DFT results

* AgCuHgGeTe4 (I-4), (112) surface: r2SCAN+rVV10 surface energy σ 0.5 J/m²
* orthorhombic LiCaP(210) (Pnma, No. 62): r²SCAN surface energy σ 0.8 J/m²
* orthorhombic TaI2Br2(013) (Immm, No. 71): r2SCAN+rVV10 surface energy σ 0.2 J/m²
* ThCo2Ni3 (Cmmm), (130) surface: r²SCAN surface energy σ 2.1 J/m²
* Ga4GeSb2Se (I-42m), (110) surface: r2SCAN+rVV10 surface energy σ 0.7 J/m²
* trigonal Mg2HgO3(10-13) (P-3m1, No. 164): r²SCAN surface energy σ 0.8 J/m²
* hexagonal Ni2Ga(11-23) (P63/mmc, No. 194), NSP calculation: r²SCAN surface energy σ 2.0 J/m²
* rhombohedral NaMg4P3(0001) (R-3m, No. 166): r2SCAN+rVV10 (remark: may be polar) surface energy σ 0.8 J/m²
* rhombohedral CdNi2TeO6(0001) (R3, No. 146): r2SCAN+U surface energy σ 0.8 J/m²
* tetragonal TmZnAsO(103) (P4/nmm, No. 129): r²SCAN (remark: may be polar) surface energy σ 1.0 J/m²
* orthorhombic RuSi2(110) (Cmce, No. 64): r²SCAN surface energy σ 1.6 J/m²
* cubic V3Te(210) (Pm-3n, No. 223): r²SCAN surface energy σ 2.0 J/m²